Simulation summary

Task: estimate the r2SCAN+rVV10 result for Cs2ZnPo2 (#72).
Answer: electric field gradient Vzz at Cs 3.54 ×10²¹ V/m², Cs-site field-gradient asymmetry parameter 1, magnitude of CQ(Cs) 0.293 MHz, frequency of the uppermost Cs NQR line 0.056 MHz, electric field gradient Vzz at Zn 0.78 ×10²¹ V/m² and Zn-site field-gradient asymmetry parameter 0.74

Q: What does DFT (r2SCAN) give for BaPd5 (P6/mmm)?
A: The density of states at the Fermi level is 0.91 per eV per atom.

Q: What does DFT (r2SCAN) give for MoPt2Ge3 (#26)?
A: The formation enthalpy is -0.38 eV/atom.

Task: estimate the r2SCAN+rVV10 result for C14H24Cl2N4O10 (P-1).
Answer: closest H–O contact distance 0.97 angstrom, closest H–N contact distance 1.04 angstrom, closest C–H contact distance 1.08 angstrom, closest C–N contact distance 1.34 angstrom, shortest C–C distance 1.39 angstrom and closest O–Cl contact distance 1.44 angstrom

Task: estimate the r2SCAN+rVV10 shifted to the HSE06 gap result for SrTeSe2 (#36).
Answer: calculated optical absorption onset relative to Eg 0.07 eV, direct absorption onset at α = 10 μm⁻¹ 2.09 eV, α at 589 nm (direct transitions only) 10 per μm and maximum theoretical PV efficiency for a 0.5-micrometer-thick absorber (direct absorption only) 28.1 %

Q: What does DFT (r2SCAN) give for MgRuB2 (#62)?
A: The ρλ figure of merit along the worst transport axis is 58.2 ×10⁻¹⁶ Ω m².

Q: What does DFT (r2SCAN) give for Tm2NiAs2 (#194)?
A: The electric field gradient Vzz at Ni is 3.33 ×10²¹ V/m², the Ni-site field-gradient asymmetry parameter is 0.00, the magnitude of CQ(Ni) is 13.0 MHz and the frequency of the uppermost Ni NQR line is 6.52 MHz.

Task: estimate the DFT (r2SCAN) result for La2Rh2Ir3B4 (#69).
Answer: σ_abs/V for a small spherical nanoparticle in water at λ = 400–700 nm 14 μm²/μm³ and σ_abs/V for a small spherical nanoparticle in water at λ = 700–1350 nm 4.3 μm²/μm³

Q: What does DFT (r2SCAN) give for LaAs2P3 (#11)?
A: The mean La Bader volume is 22.0 Å^3, the mean As Bader volume is 25.4 Å^3 and the mean P Bader volume is 20.7 Å^3.

Q: What does DFT (r2SCAN) give for Sc5Ni2Ir (#140)?
A: The average interband ε₂ between 800 and 2500 nm is 38.

Q: What does r2SCAN+rVV10 give for KCuZrTe3 (#11)?
A: The magnitude of CQ(Cu) is 9.37 MHz, the frequency of the uppermost Cu NQR line is 4.68 MHz, the electric field gradient Vzz at Zr is -3.16 ×10²¹ V/m², the Zr-site field-gradient asymmetry parameter is 0.04, the magnitude of CQ(Zr) is 13.4 MHz and the frequency of the uppermost Zr NQR line is 4.03 MHz.

Q: What does DFT (r2SCAN) give for Sc2CuAl3 (#194)?
A: The magnetization M is 0.00 μB/atom.

Q: What does DFT (r2SCAN) give for LaRu2Ga3 (#191)?
A: The magnitude of CQ(Ru) is 23.3 MHz, the frequency of the uppermost Ru NQR line is 6.99 MHz, the electric field gradient Vzz at Ga is -11.2 ×10²¹ V/m², the Ga-site field-gradient asymmetry parameter is 0.78, the magnitude of CQ(Ga) is 46.4 MHz and the frequency of the uppermost Ga NQR line is 25.4 MHz.

Q: What does r2SCAN+rVV10 give for BaCuAsS4 (#82)?
A: The K/G is 2.55, the longitudinal wave velocity is 3.71 km/s, the transverse wave speed cT is 1.88 km/s, the average sound velocity is 2.11 km/s, the Debye temperature (ΘD) is 211 K and the minimum phonon thermal conductivity is 0.47 W/(m K).

Q: What does DFT (r2SCAN) give for Sc2Ir (#62)?
A: The σ_abs/V for a small spherical nanoparticle in water at λ = 400–700 nm is 14 μm²/μm³ and the σ_abs/V for a small spherical nanoparticle in water at λ = 700–1350 nm is 5.5 μm²/μm³.

Q: What does r2SCAN+rVV10 give for C14H14O3S (P-1)?
A: The closest C–H contact distance is 1.08 angstrom, the closest C–O contact distance is 1.23 angstrom, the shortest C–C distance is 1.36 angstrom and the closest O–S contact distance is 1.45 angstrom.

Q: What does DFT (r2SCAN) give for the 57Fe Mössbauer spectrum of Sr2Fe(CN)2 (Ibam)?
A: The Fe IS vs. α-Fe is -0.04 mm/s, the quadrupole splitting (QS) at the Fe site is -1.39 mm/s, the electric field gradient Vzz at Fe is -8.35 ×10²¹ V/m² and the Fe-site field-gradient asymmetry parameter is 0.10.

Q: What does r2SCAN+U+rVV10 give for Fr2MnCl4 (#139)?
A: The energy above the convex hull is 2 meV per atom, the crystallographic density Dx is 4.71 g/cm^3 and the formation energy with SOC is -2.027 eV/atom.

Task: estimate the DFT (r2SCAN) result for Zr5Ru4Ir (#123).
Answer: closest Zr–Ru contact distance 2.82 angstrom and closest Zr–Ir contact distance 2.83 angstrom

Task: estimate the r2SCAN+rVV10 result for Fr5BrF4 (C2/m).
Answer: me* along [101] 0.32 m0, electron effective mass along the b axis 0.34 m0 and effective electron mass at 14° to the [10−1] direction 0.35 m0

Q: What does r2SCAN+U shifted to the HSE06 gap give for FeMoO4 (P21/c)?
A: The calculated optical absorption onset relative to Eg is 0.05 eV, the direct absorption onset at α = 10 μm⁻¹ is 3.16 eV, the α at 589 nm (direct transitions only) is 0.00 per μm and the maximum theoretical PV efficiency for a 0.5-micrometer-thick absorber (direct absorption only) is 7.5 %.

Task: estimate the hybrid DFT (HSE06) result for Np2N3 (#206).
Answer: calculated energy gap for one spin direction 3.38 eV

Q: What does DFT (r2SCAN) give for WCrB (#62)?
A: The σ_abs/V for a small spherical nanoparticle in water at λ = 400–700 nm is 12 μm²/μm³ and the σ_abs/V for a small spherical nanoparticle in water at λ = 700–1350 nm is 4.7 μm²/μm³.

Q: What does DFT (r2SCAN) give for Sc5Pd4Sn (#123)?
A: The Sc 3d electron count per atom (filled states) is 1.8, the band center ε_3d − EF of occupied Sc states is -2.35 eV, the Pd 4d electron count per atom (filled states) is 9.3, the band center ε_4d − EF of occupied Pd states is -3.72 eV, the Sn 5s electron count per atom (filled states) is 1.5 and the band center ε_5s − EF of occupied Sn states is -7.86 eV.